* titanium niobium carbide (Ti<sub>3</sub>Nb<sub>5</sub>C<sub>4</sub>) [P3m1]: DFT-PBE formation enthalpy -0.52 eV atom⁻¹
* ScInGaN3 [P3m1]: PET-MAD-S 1.6 (machine-learned potential) formation enthalpy -0.82 eV atom⁻¹
* tantalum tin selenide (Ta<sub>3</sub>SnSe<sub>6</sub>) [P6<sub>3</sub>/mcm]: DFT-PBE formation enthalpy -0.76 eV atom⁻¹
* barium scandium hafnium oxide (BaSc<sub>2</sub>HfO<sub>6</sub>) [P4/mmm]: DFT-PBE formation enthalpy -2.84 eV atom⁻¹
* CdI2-type FeBr2 [P-3m1]: rev-vdW-DF2 formation enthalpy -0.64 eV atom⁻¹ [measured: formation enthalpy -60.02 kcal/mol, or -0.8676 eV/atom (298 K)]
* TiAsCl [P3m1]: PET-OMAD-S+D3(BJ) (machine-learned potential) formation enthalpy -0.95 eV atom⁻¹
* GeBiGa3Te7 [P3m1]: rVV10 formation enthalpy -0.14 eV atom⁻¹
* Zr<sub>2</sub>GeO<sub>6</sub> [I4/mmm]: DFT-r2SCAN formation enthalpy -2.79 eV atom⁻¹
* GaB<sub>2</sub>N<sub>2</sub>Sb [P3m1]: DFT-PBEsol formation enthalpy 0.26 eV atom⁻¹
* Cu3Au-type Ni<sub>3</sub>Pt: WC formation enthalpy -0.06 eV atom⁻¹
* AlTi<sub>2</sub>C MAX phase [P6<sub>3</sub>/mmc]: WC (remark: doubtful: it includes the strain energy of another functional's geometry) formation enthalpy -0.76 eV atom⁻¹
* SrGa2Al2 [Imm2]: MACE-MPA-0 (machine-learned potential) formation enthalpy -0.34 eV atom⁻¹
* barium manganese nickel phosphide (BaMn<sub>3</sub>Ni<sub>6</sub>P<sub>5</sub>) [P6<sub>3</sub>/mmc]: DFT-PBE formation enthalpy -0.59 eV atom⁻¹
* In<sub>2</sub>Ba<sub>3</sub>O<sub>3</sub>Te<sub>3</sub> [Imm2]: DFT-r2SCAN formation enthalpy -1.60 eV atom⁻¹
* hafnium zirconium oxide (HfZr<sub>2</sub>O<sub>6</sub>) [P-3m1]: DFT (LDA) (remark: doubtful: it includes the strain energy of another functional's geometry) formation enthalpy -3.95 eV atom⁻¹
* manganese nickel silver oxide (Mn<sub>3</sub>Ni<sub>4</sub>AgO<sub>12</sub>) [R-3]: PBE+U formation enthalpy -1.25 eV atom⁻¹